crystal	space group	case	method	remark	surface energy γ [J/m²]
Co1 Ge2 Ni1(010)	Pmc2₁	thickness t = 11.7 Å	LDA	doubtful: it includes the strain energy of another functional's geometry	2.23
Cs2 F1 I1(11-20)	R-3m	thickness t = 9.6 Å	GGA-PBEsol	doubtful: it includes the strain energy of another functional's geometry	0.06
As2 Mn1 Y1(100)	P4/nmm	thickness t = 7.7 Å	RPBE	doubtful: it includes the strain energy of another functional's geometry	1.05
Al1 Ge1 Na1(100)	P4/nmm	thickness t = 4.2 Å	PET-MAD-S 1.6 (machine-learned potential)	-	0.63
La1 Mn2 Si2(101)	I4/mmm	thickness t = 3.8 Å	GGA-PBE	-	1.72
RhPtO4	Cmmm	(010) surface, 9.6 Å film	PET-OMat-S (machine-learned potential)	-	0.99
O4 Si1 Sn1(010)	Cmmm	thickness t = 12.9 Å	GGA-PBE	doubtful: it includes the strain energy of another functional's geometry	1.02
N3 Ti2 V1(001)	I4/mmm	thickness t = 18.8 Å	GGA-PBEsol	-	1.19
Al1 As4 Ga1 In2(010)	Cm	thickness t = 6.3 Å	PET-OMAD-S (machine-learned potential)	-	0.62
L12 Fe₃Ge(111)	-	thickness t = 6.2 Å	GGA-PBE	doubtful: it includes the strain energy of another functional's geometry	1.48
osbornite (TiN)	-	(001) surface plane, thickness t = 4.2 Å	GGA-PBEsol	-	1.58
Nb1 Pd1 Y1(110)	I4mm	thickness t = 11.4 Å	GGA-PBEsol	-	1.41
Si3C	R3m	(11-20) surface, 6.8 Å film	Tersoff (force field)	-	1.24
Al3 As1 P2(010)	Imm2	thickness t = 5.9 Å	GGA-PBEsol	-	1.04
Cu1 Ru1(10-10)	R-3m	thickness t = 5.3 Å	PET-OMAD-S (machine-learned potential)	-	2.35
Ge1 Ru1 Sc1(10-10)	P-62m	thickness t = 5.9 Å	GGA-PBEsol	doubtful: it includes the strain energy of another functional's geometry	2.18